Computed values

| compound | symmetry | system | method | remark | result |
|---|---|---|---|---|---|
| Mg3Zn5O8 | P3m1 | - | HSE03 | - | calculated direct band gap 2.812 eV |
| TaNbAs4 | Cm | -3% uniaxial strain along [001] | DFT-r2SCAN | - | ΔE vs. the undeformed cell 13.30 meV per atom; axial stress under uniaxial loading (tensile positive) -7.750 GPa |
| TiPtAu | P4/nmm | - | MACE-MPA-0 (machine-learned potential) | - | arithmetic mean of the Voigt and Reuss shear moduli 63.61 GPa; Hill Young's modulus EH 170.5 GPa; c11 225.4 GPa; c12 181.9 GPa; c13 124.8 GPa; c33 284.0 GPa |
| VCuAu2 | I-4m2 | - | DFT-r2SCAN | not the ground state | net magnetization 0.6 μB per atom |